Calculated properties

| Crystal | Space group | Case | Theory | Remark | Result | experiment |
|---|---|---|---|---|---|---|
| TiPtAg | P2/m | - | DFT-PBEsol | - | net magnetic moment μ 0.21 Bohr magnetons per atom | - |
| SiGe7 | Cm, monoclinic | - | BLYP | - | electronic density of states near the Fermi level (within about 0.4 eV) 0.054 states/eV per atom; alloy formation energy referenced to the P63/mmc phases of silicon and germanium 13.18 meV/atom | - |
| Ta2NbWRu2 | Cmmm, orthorhombic | point defect v_Ta^0, vs. pure elements, 24 atoms/cell | MACE-MPA-0 (machine-learned potential) | - | E_form 3.06 eV | - |
| Ti4TaRu3Al2 | P4mm, tetragonal | - | DFT-r2SCAN | - | heat of formation -0.53 eV per atom | - |
| MgMoN2 | P63/mmc, hexagonal | point defect La_Mo, 1 of 8 replaced | PBEsol+U | - | maximum spin magnetic moment on a single atom 0.594 μB | - |
| KYIn2Cl6 | R3, rhombohedral | point defect Tl_In (site 2 of 2), 1 of 6 replaced | BEEF-vdW | doubtful: it includes the strain energy of another functional's geometry | energy of substitution -0.39 eV | - |
| MgGeP2 | P-4m2 | Se substituting for P, 1 in 16 | DFT-HSE06 | - | calculated largest gap near EF 0.561 eV; calculated HOMO-LUMO gap 0.000 eV | undoped MgGeP2 (sphalerite, F-43m): band gap 2.0 eV |
| SnSSe | C2/c, monoclinic | two-dimensional (2D) nanosheet, 3L | r²SCAN+D3(BJ) | - | cleavage energy Ecl 0.32 J m-2 | - |
| TaMo3 | Fm-3m, cubic | (1 1 0) surface plane, 6.7 Å thick film | DFT-PBEsol | - | WF 4.78 eV | - |
| Y2FeAl4Ga2 | I4/mmm, tetragonal | - | DFT-HSE06 | - | net magnetic moment μ 0.26 Bohr magnetons per atom | - |
| InAl3As2Sb2 | R3m | neutral Sb-on-In antisite, 32-atom cell | AM05 | - | net magnetic moment of the simulation cell (spin only) 0.062 μB; maximum spin magnetic moment on a single atom 0.010 μB | - |
| NbCoGe | F-43m, cubic | - | DFT-PBEsol | - | B0 199 GPa | - |
| BaCa2Ti3F18 | Immm, orthorhombic | - | DFT-r2SCAN | doubtful: the cell and its end members may not have kept one structure | mixing energy relative to BaTiF6 and CaTiF6 in the Fm-3m structure 18.13 meV/atom | - |
| MgLa3O | Pm-3m, cubic | - | r²SCAN+SOC | - | electronic density of states near the Fermi level (within about 0.4 eV) 0.821 states/eV per atom | - |
| LaPt6Ga4 | P-6m2, hexagonal | point defect La_Ga^0 (9-fold site), 33 atoms/cell | DFT-r2SCAN | - | electronic density of states near the Fermi level (within about 0.4 eV) 0.355 states/eV per atom | - |
| InGaS2 | Cm | sheet, 3 layers | r²SCAN+D3(BJ) | - | calculated smallest direct gap 2.528 eV | - |
| SrNiH6 | R-3m, rhombohedral | (11-20) surface plane, 7.0 Å thick film | DFT-HSE06 | - | surface energy γ 0.61 J m-2 | - |
| Rb2RuCl5Br | I4mm, tetragonal | (1 0 0) surface plane, 3.5 Å thick film | DFT-HSE06 | - | maximum spin magnetic moment on a single atom 1.565 μB | - |
| Au5Ag2Zn5 | C2/m, monoclinic | point defect Zn_Au^0 (next to 2 Ag, 3 Au and 7 Zn), vs. pure elements, 36 atoms/cell | DFT-r2SCAN | - | E_form 0.35 eV | - |
| stannite Cu2HgSnTe4 | - | point defect Zn_Hg, 1 of 4 replaced | GAM | doubtful: it includes the strain energy of another functional's geometry | energy of substitution -0.48 eV | - |
| LaPd4Sn2 | P42/mnm | - | DFT-r2SCAN | doubtful: it includes the strain energy of another functional's geometry | heat of formation -0.68 eV per atom | - |
| RhPdAs | P-62m, hexagonal | (10-10) surface plane, 11.1 Å thick film | DFT-r2SCAN | - | WF 4.67 eV | - |
| Bi3Sb5P6Se2 | Cm | - | DFT-PBEsol | - | calculated energy gap 0.00 eV | - |
| Au3Ag3Al2 | P-62m, hexagonal | - | r²SCAN+SOC | - | electronic density of states near the Fermi level (within about 0.4 eV) 0.208 states/eV per atom | - |
| Zr4SnC2Sb | P-6m2, hexagonal | point defect v_Zr^0 (site 1 of 2), vs. pure elements, 32 atoms/cell | vdW-DF2 | doubtful: it includes the strain energy of another functional's geometry | E_form 2.50 eV | - |
| Ti2GaC MAX phase | P63/mmc, hexagonal | point defect In_Ti, 1 of 16 replaced | DFT-r2SCAN | - | a-axis length 3.082 Å; c lattice constant 13.42 Å; average nearest-neighbor distance at the 3-coordinate dopant site 2.398 Å; per-atom volume change ΔV/V0 1.362 % | - |
| Ca2Ni3CuSi2 | P3m1, trigonal | (11-20) surface plane, 4.0 Å thick film | DFT-HSE06 | - | WF 3.51 eV | - |
| Ge2Si3 | C2/c, monoclinic | (0 0 1) surface plane, H-terminated 9.3 Å slab | N12-SX | - | ionisation energy 5.13 eV | - |
| Mg2Cu3Ge | R-3m, rhombohedral | point defect B_i^0, 24 atoms/cell | DFT-r2SCAN | - | electronic density of states near the Fermi level (within about 0.4 eV) 0.230 states/eV per atom | - |
| RuIr3 | P4/mmm | (110) surface, 5.7 Å film | DFT (LDA) | doubtful | electronic density of states near the Fermi level (within about 0.2 eV) 1.271 states/eV per atom | - |
| Y4N2Te3 | C2/m, monoclinic | (0 1 0) surface plane, 8.1 Å thick film | DFT-HSE06 | - | ionisation energy 4.66 eV | - |
| InAl3N4 | R3m, rhombohedral | - | DFT-r2SCAN | - | calculated energy gap 1.72 eV | - |